Formula & System & Functional & Remark & M$_{frag}$ (atomic spheres) at 100.3 fs [μB] & M$_{frag}$ (atomic spheres) at 121.3 fs [μB] & M$_{frag}$ (atomic spheres) at 145.3 fs [μB] & M$_{frag}$ (atomic spheres) at 173.8 fs [μB] & M$_{frag}$ (atomic spheres) at 200.8 fs [μB] & M$_{frag}$ (atomic spheres) at 229.3 fs [μB] \\
\hline
monoclinic HfO$_2$($\bar{1}$11) with a hydroxylated surface of 2.3 μ1-OH and 2.3 bridging OH per nm², in which 3.1 OH per nm² were replaced by F & recoil ejection of HfF from the surface, E$_{kick}$ = 22.49 eV away from the surface along its normal, on HfF as a whole incl. bridging ligands, single run, 6 Hf-O and 1 F-Hf anchoring bonds, Hf 2.66 Å below the topmost atom, 1.31 nm² cell, 0 K, fragment tracked as kicked atoms with attached ligands, dissociated ones removed & r²SCAN molecular dynamics & may be off, as the trajectory didn't conserve energy well & 0.00 & 0.00 & 0.00 & 0.00 & 0.00 & 0.00 \\